Task: estimate the RPBE//rev-vdW-DF2 result for the SiH2I* → SiH2* + I* step on the Si-terminated PtSi(011) slab (axes b < a < c).
Answer: reaction barrier measured from the adsorbed reactant 0.50 eV

Task: estimate the DFT (PBEsol) result for perovskite SrTiO3 with 1 Zr for Ti in 8 formula units (stress-free, space group R3, pseudocubic axes a ≤ b ≤ c, single domain at 0 K and fixed strain) (remark: the same calculation in r2SCAN+rVV10 missed its lab check; the cell is polar, so this may be a frozen ferroelectric's response; omits the quantum motion that keeps real SrTiO3 non-polar).
Answer: average static dielectric constant 87.6, εa(0) 87.6, static εr along b 87.6 and static k value in the c direction 87.6

Q: What does DFT (r2SCAN) give for gold (space group Fm-3m, No. 225) (under (111)[-1-12] shear, all other stress components relaxed) (remark: past the first instability in r2SCAN)?
A: The ε⊥ (normal to the slip plane) at shear strain γ = 10.5% is 2.4 %, the ε⊥ (normal to the slip plane) at shear strain γ = 12.2% is 3.2 %, the ε⊥ (normal to the slip plane) at shear strain γ = 14% is 4.0 %, the ε⊥ (normal to the slip plane) at shear strain γ = 15.7% is 4.7 %, the ε⊥ (normal to the slip plane) at shear strain γ = 17.5% is 5.5 % and the ε⊥ (normal to the slip plane) at shear strain γ = 21% is 7.0 %.

Q: What does HSE06 on r2SCAN geometries give for a Ga atom (bonded to 4 O at 1.80 to 1.90 Å) in amorphous mixed oxide of indium, gallium and zinc in the atomic proportions 2:2:1 (quenched structure 8, no defects) (remark: such values missed their lab check; a learned potential made the glass)?
A: The C_Q (e²qQ/h) of ⁷¹Ga is 22.5 MHz.